ωB97M-V/SMD//B3LYP-D4 predicts that the aqueous-phase reaction of F⁻ with SiF3-SiH2SiH3 (Si cluster model) that breaks the Si-Si bond (associative attack at 1 molar etchant, with 3 more water molecules included explicitly) (remark: this method missed its lab check) has a Gibbs free energy of the product complex relative to the separated reactants at 25 °C of -131.5 kJ/mol.
CCSD(T)//ωB97X-D3(BJ) gives the metathesis reaction AlH2Cl + SiH4 → AlH3 + SiH3Cl in the gas phase (remark: not checked against measurements) a molar reaction enthalpy Δ_rH at T = 298 K of 79.0 kJ/mol.
r2SCAN+rVV10 gives the removal of one surface atom as Ag(g) on Ag(111) slab, initially bare, with H surface coverage of 27.8 atoms per square nanometre (A = 0.86 nm² per surface cell) (remark: not checked against measurements; a rebuilt layer, which a real surface needn't reach; an upper bound) a lowest removal energy found among the sites, with any ligands supplied by the surface of 4.00 eV.
transition-state theory on ωB97M-V//r2SCAN+rVV10 gives the ligand transfer O* + WOF4 → O-WOF3* + F*, which hands F to a top Zn atom (originally bonded to 3 O) on ZnO(10-10) (wurtzite, P6_3mc, bare surface) (A = 1.34 nm² per surface cell) (remark: not checked against measurements; a higher saddle may lie on the way) a log10 of the surface reaction rate constant in s⁻¹ at 150 °C, from the adsorbed state of 6.7, a log10 of the surface reaction rate constant in s⁻¹ at 250 °C, from the adsorbed state of 7.9 and a log10 of the surface reaction rate constant in s⁻¹ at 350 °C, from the adsorbed state of 8.7.
RPBE//r2SCAN+rVV10 gives the reaction H2(g) → H* + H* (dissociative adsorption; H goes to the N rest atom and H to the In adatom) at an adatom and the nearest rest atom (bare In and bare N) on clean InN(000-1) 2x2, In adatom model (lateral cell area of 1.30 nm²) (remark: r2SCAN+rVV10 missed its lab check on barriers) a forward reaction barrier from the adsorbed state of 0.37 eV, an apparent barrier referenced to separated reactants of 0.38 eV and a reverse activation barrier E_a(rev) of 2.71 eV.
r2SCAN molecular dynamics gives the recoil ejection of AlF from the surface of initially clean α-Al2O3(0001) after substitution of O by 2 F (5.1 nm⁻²) (outward-normal kick to the whole AlF group incl. shared ligands, 2 Al-O, 2 Al-F and 1 F-Al bonds to the surface, Al 1.70 Å below the highest atom, 1.37 nm² cell, 0 K) (remark: not checked against measurements) an est. post-escape outward K.E. of AlF2 (recoil energy 16.07 eV) of 0.33 eV, an est. post-escape outward K.E. of AlF2 (recoil energy 17.01 eV) of 1.45 eV and an est. post-escape outward K.E. of AlF2 (recoil energy 18.25 eV) of 2.25 eV.
HISS gives interstitial Cu near the a-HfO2/a-In3GaZn2O8 interface (defect bonded to 4 O and 1 Zn at q = +3 and to 2 O and 1 Zn at q = +1, located in amorphous In3GaZn2O8 0.5 Å from interface 2) (remark: one site in one model; the glass itself may hold the carrier; includes a wider rearrangement of the stack) a trap energy E_T − E_V for the +2/+1 transition, with respect to the a-In3GaZn2O8 valence band of 2.74 eV.
HSE06-D3(BJ)//r2SCAN+rVV10 gives the etch step (*Ge)GeH2(OH) + H2O(g) → *GeH + GeH2(OH)2(g) (H2O breaking the last Ge-Ge back bond) on (111)-oriented germanium in which every top surface atom carries one H atom (1.25 nm² slab model) (remark: its k-points omit Γ, so the gap may be too wide) a position of the slab's lowest empty electronic level after the step and loss of any gaseous product (vacuum level set to zero) of -3.05 eV.